crystal & space group & theory & result \\
\hline
Np2O9Rb3Sc & P-3m1 & r2SCAN shifted to the HSE06 gap & onset of direct absorption at 1 per μm 3.83 eV; theoretical onset above band gap 0.47 eV; onset of direct absorption at 10 per μm 3.92 eV; direct absorption at 589 nm 0.00 per μm; efficiency of an ideal solar cell 0.5 μm thick by direct absorption 0.2 % \\
HgIn & R-3m & r2SCAN & elastic constant (C11) 39.8 GPa; elastic constant (C12) 25.1 GPa; elastic constant (C13) 35.2 GPa; elastic constant (C33) 64.2 GPa; elastic constant (C44) 13.1 GPa; elastic constant (C14) -7.8 GPa \\
CrHf3S8 & R-3m & r2SCAN+rVV10 & volume 21.6 Å³/atom \\
ordered NaNbSe0.5S1.5 & P3m1 & r2SCAN shifted to the HSE06 gap & refractive index at long wavelengths 3.28; electronic permittivity 10.8; refractive index at 589 nm 4.35; birefringence at long wavelengths 0.855; birefringence at 589 nm 1.690; onset of direct absorption at 1 per μm 1.62 eV \\
SrPaCl6 & R-3 & r2SCAN+rVV10 & net magnetic moment 0.12 μB/atom \\
FeCo2Al4 & I4/mmm & r2SCAN & reflectance (450 nm) 47 %; reflectance (550 nm) 53 %; reflectance (633 nm) 58 %; reflectance (650 nm) 59 % \\
SrY3Zn4 & P4/mmm & r2SCAN & field gradient Vzz (Sr) -0.20 ×10²¹ V/m²; field gradient's asymmetry (Sr) 0.00; quadrupole coupling size (Sr) 1.45 MHz; highest NQR line (Sr) 0.242 MHz; field gradient Vzz (Zn) 1.26 ×10²¹ V/m²; field gradient's asymmetry (Zn) 0.56 \\
IrSnU & P-62m & r2SCAN & electrons per atom (filled shells, Sn 5s) 1.2; band centre from the Fermi level (filled shells, Sn 5s) -8.11 eV; electrons per atom (filled shells, Sn 5p) 2.5; band centre from the Fermi level (filled shells, Sn 5p) -3.40 eV \\
C13H13ClN2O2 & P2_1 & r2SCAN+rVV10 shifted to the HSE06 gap & refractive index at 589 nm (perpendicular to the bc plane) 1.64; refractive index at 589 nm (along b) 1.87; refractive index at 589 nm (along c) 1.96 \\
K3NpTe6Zr2 & P-1 & r2SCAN+rVV10 & magnetisation 0.18 T; spin polarisation at Fermi level 71 % \\
Rb2CmCl5 & Pnma & r2SCAN+rVV10 & band centre from the valence band top (filled shells, Cl 3p) -1.24 eV \\
GaMn2Pt5 & Pbam & r2SCAN & field gradient Vzz (Mn) 1.21 ×10²¹ V/m²; field gradient's asymmetry (Mn) 0.70; quadrupole coupling size (Mn) 9.64 MHz; highest NQR line (Mn) 2.68 MHz; field gradient Vzz (Ga) 4.74 ×10²¹ V/m²; field gradient's asymmetry (Ga) 0.05 \\